Simulation summary

ZrTe2(0001) [P-3m1]/Te(10-10) [P3121]
functional: r²SCAN+rVV10
remark: this method failed a lab check: work of separation
work of separation: 0.25 J/m²

BeSiN2(100) [Pna21] with a Pd(111) [Fm-3m] overlayer
functional: r²SCAN+rVV10 with HSE06 band edges
remark: this method failed a lab check: a barrier's change between two metals on one substrate
electron barrier: 4.07 eV
hole barrier: 2.43 eV

MgS(100) [Fm-3m]/Sr3P2O8(01-12) [R-3m]
functional: r²SCAN+rVV10
work of separation: 0.83 J/m²
shortest distance across: 2.07 Å
interface dipole: 1.69 eV

AlGaN2(10-10) with a VPt overlayer
functional: r²SCAN with HSE06 band edges
remark: this method failed its lab check
electron barrier: 1.99 eV
hole barrier: 2.19 eV

Si(100) with a PtSi overlayer, with interfacial As
functional: r2SCAN meta-GGA
interface energy: 0.68 J/m²

SiTe2(01-11) [P-3m1]/GeTe(100) [Fm-3m]
functional: r²SCAN+rVV10
remark: this method failed a lab check: work of separation
work of separation: 0.30 J/m²

Ta(110)/rock salt-structured CaO(110) interface
functional: r²SCAN+rVV10
spacing: 2.35 Å

HfN(100) [Fm-3m]/BN(0001) [P63/mmc]
functional: r²SCAN+rVV10
shortest distance across: 2.82 Å
interface dipole: 0.48 eV

ZrO2(100) [Pca21]/Ni(100) [Fm-3m]
functional: r²SCAN+rVV10
remark: an idealized interface; this method failed its lab check
inverse interface capacitance with relaxed ions: 1.2 m²/F
added equivalent oxide thickness with relaxed ions: 0.4 Å

Ba0.5Pb0.5TiO3/BaTiO3 heterojunction on Ca0.5Pb0.5HfO3(001)
functional: a dielectric-dependent hybrid with spin–orbit coupling
remark: this method failed a lab check: barrier for electrons
electron barrier from the first layer into the second: -0.013 eV

InAs0.125P0.875/In0.9375Ga0.0625P heterojunction on InP(001)
functional: HSE06 with spin–orbit coupling
electron barrier from the first layer into the second: 0.060 eV
hole barrier from the first layer into the second: 0.071 eV
calculated first layer's gap: 1.234 eV
calculated second layer's gap: 1.365 eV

amorphous HfO2 with a largely disordered AlMg overlayer
functional: r2SCAN meta-GGA
remark: a learned potential made the glass; this method failed its lab check
effective work function: 3.494 eV

Ba2NF(10-11) [R-3m] on BaGeF6(01-12) [R-3m]
functional: r²SCAN+rVV10 with HSE06 band edges
valence offset (film less substrate): 6.71 eV
conduction offset (film less substrate): -0.01 eV

P63/mmc Hf(10-11) on Pnma NdScO3(001)
functional: r²SCAN+rVV10 with HSE06 band edges
remark: this method failed a lab check: a barrier's change between two metals on one substrate; 4f levels left out
electron barrier: 1.65 eV
hole barrier: 4.47 eV

amorphous ZrO2 with a largely disordered NbNi overlayer
functional: r2SCAN meta-GGA
remark: a learned potential made the glass
work function of the parted electrode: 3.900 eV
unrelaxed work of separation: 3.491 J/m²

amorphous Al2O3 with a TiV overlayer
functional: r2SCAN meta-GGA
remark: a learned potential made the glass
work function of the parted electrode: 3.632 eV
unrelaxed work of separation: 3.678 J/m²

PtCoO2(01-12) [R-3m]/LiPb(11-20) [R-3m]
functional: r²SCAN+rVV10
work of separation: 2.07 J/m²
shortest distance across: 1.93 Å
contact potential: 1.21 eV

MoTe2 monolayer/Bi(01-12)
functional: r²SCAN+rVV10 with HSE06 band edges
remark: this method failed a lab check: a barrier's change between two contacts, against spectra
electron barrier: 0.489 eV
hole barrier: 0.887 eV

InSe(0001) [P63/mmc] on ZnSe(111)A [F-43m]
functional: r²SCAN+rVV10 with HSE06 band edges
valence offset (film less substrate): -0.66 eV
conduction offset (film less substrate): -1.88 eV

NiSi(100)/Si(111) interface with C substituted for Si, areal density 0.65 × 10¹⁴ cm⁻²
functional: r2SCAN meta-GGA
remark: another sort of site lies lower; the contact is strongly strained; an idealized interface; this method failed its lab check
segregation energy (from the interior of Si): -0.29 eV
segregation energy (from the interior of NiSi): -2.26 eV

interstitial Cl at the Ti3SiC2(0001)/4H-SiC(0001) interface, areal density 3.05 × 10¹⁴ cm⁻²
functional: HSE06 hybrid DFT
remark: a lone dopant may differ; an idealized interface; the same calculation in r2SCAN failed its lab check on Si and Ge
segregation energy (from the interior of 4H-SiC): -5.56 eV
segregation energy (from the interior of Ti3SiC2): 0.90 eV
partition energy (inside Ti3SiC2 less inside 4H-SiC): -6.46 eV
shift of the electron barrier (doped less clean): -0.41 eV

BaTiO3(11-20) [R3m] on CaF2(110) [Fm-3m]
functional: r²SCAN+rVV10 with HSE06 band edges
valence offset (film less substrate): 2.94 eV
conduction offset (film less substrate): -2.89 eV

amorphous P0.7Mg0.3O2.05 on Si
functional: r2SCAN meta-GGA
remark: a learned potential made the glass; this method failed its lab check
insulator density: 2.057 g/cm³
insulator's optical permittivity: 2.020

Mg(10-11) [P63/mmc]/AgScSe2(10-12) [P-3m1]
functional: r²SCAN+rVV10
remark: this method failed a lab check: work of separation
work of separation: 1.04 J/m²